First-principles data

compound & symmetry & case & functional & surface energy [J/m^2] \\
\hline
(10-10)-oriented Co2 Pd1 surface & P-3m1 & film thickness 6.8 Å & GGA-PBE & 1.9 \\
(100)-oriented Co1 Cu1 Ni1 surface & Imm2 & film thickness 3.7 Å & GGA-PBEsol & 2.5 \\